GGA-PBEsol run on CsAlTe2 (Ama2) finished: formation energy = -0.77 eV/atom
GAM run on CrMnPt₆ (P4/mmm) (remark: doubtful: it includes the strain energy of another functional's geometry) finished: formation energy = -0.28 eV/atom
vdW-DF-C09 run on Na2ZnSnTe4 (I-4) (remark: doubtful: it includes the strain energy of another functional's geometry) finished: formation energy = -0.44 eV/atom
HSE run on Ga₃AlN₃As (Pm) (remark: doubtful: it includes the strain energy of another functional's geometry) finished: formation energy = -0.47 eV/atom
BLYP run on Sr₂Sn₂Bi (Cmmm) finished: formation energy = -0.62 eV/atom
rev-vdW-DF2 run on P2SeS2O2 (C2/c) finished: formation energy = -0.27 eV/atom
GGA-PBEsol run on Fe₂TlO₃ (Cmcm) finished: formation energy = -0.85 eV/atom
GGA-PBEsol run on BaSbO3 (C2/m) finished: formation energy = -2.16 eV/atom
HSE run on Sc₄AsTe₄ (C2/m) finished: formation energy = -1.49 eV/atom
MACE-MPA-0 (machine-learned potential) run on Cs₄Ag₂PBi (Amm2) finished: formation energy = -0.29 eV/atom
DFT-LDA run on Rb₂CaMgAs₂ (P-4m2) finished: formation energy = -0.80 eV/atom
SOGGA11 run on Fe₅Co₂Ni (P4₂/mmc) (remark: doubtful: it includes the strain energy of another functional's geometry) finished: formation energy = 0.06 eV/atom